Simulation summary

[r2SCAN] Hf3ZrO8 in No. 121: computed energy gap = 5.04 eV
[r2SCAN] galena (PbS) in No. 225: energy of the zinc blende (B3) polymorph relative to this phase = 249 meV per atom
[r2SCAN+rVV10] ZnSnF6 in No. 148, metal: Li, role: cathode: average voltage vs. Li down to 1.5 V = 2.77 V, Li storage capacity down to 1.5 V = 539 mAh/g, relative volume change upon reaction with lithium down to 1.5 V = 41 %
[r2SCAN+U] FeUO4 in Pca21: site magnetic moment (max.) = 3.42 μB, saturation magnetization = 0.00 T, energy advantage of parallel spin alignment over the best alternative arrangement = -3 meV per magnetic atom
[r2SCAN] Mg3TeO6 in R-3: atomic volume = 11.0 A^3/atom
[r2SCAN] Ga2SbP in No. 122: shear modulus G = 45 GPa, elastic modulus = 110 GPa
[r2SCAN] RbGa3(100) surface in No. 119: surface energy σ = 0.56 J/m²
[HSE06] Cs3SbH2 in No. 2: computed energy gap = 2.13 eV